Calculated properties

[a photovoltaic cell's simulation (drift-diffusion, with HSE06's gap and AMSET on r2SCAN's bands)] ordered Mg0.75Zn0.25O in Pm-3m, light: 220, lifetime: 1, gap: HSE06, bands: semilocal: cell efficiency under the laser at 220 nm = 60.3 %, open-circuit voltage under the laser at 220 nm = 3.68 V, short-circuit current per watt under the laser at 220 nm = 176 mA/W, fill factor under the laser at 220 nm = 93 %